Simulation summary

compound & system & method & remark & passivation reaction energy (negative if exothermic) exchanging atoms with orthorhombic S8 and N2 molecules (Fermi level at mid-gap of GaN) [eV] \\
\hline
S replacing a dangling-bond N atom whose three back-bonds go to Ga, near the Al2O3/GaN(0001) interface & 1.2 Å into the GaN from interface 2, the N face, (000-1), of GaN against Al2O3 & hybrid DFT (HSE06) & one site in one model; not checked against measurements & -1.91 \\